Computed values

UB12 [Fm-3m] by HSE06 => calculated bandgap energy 0.00 eV; vs lab value: band gap = 0 eV (cubic UB12 type, a metal, no gap)
Au2InBi [Pmmm] by HSE06 => lowest zone-centre optic mode frequency (negative when imaginary) 20.59 1/cm
Ti4CrFe3 [P4/mmm] by PET-OMat-S (machine-learned potential) => average volume per atom 13.2 Å^3/atom
BaZn2Si2O7 [Cmcm], +3% shear deformation between [100] and [001] by PBEsol => calculated direct band gap 3.532 eV
ZrCoGe [Pnma], ε_biax = +0.5% in the (001) plane by MACE-MPA-0 (machine-learned potential) => E(ε) − E(0) 0.567 meV per atom, average in-plane stress (tensile positive) 1.137 GPa
Ca3CuN2O [P4/mmm] by r2SCAN => average volume per atom 14.9 Å^3/atom
Fr3CsBrCl3 [Amm2] by r2SCAN+rVV10 => E_f -2.19 eV/atom
C4H4O2 [P21], ε_biax = +2% in the (001) plane by HSE06+D3 => largest C–ligand distance in the first coordination shell 1.429 Å, strain along the (001) plane normal -1.937 %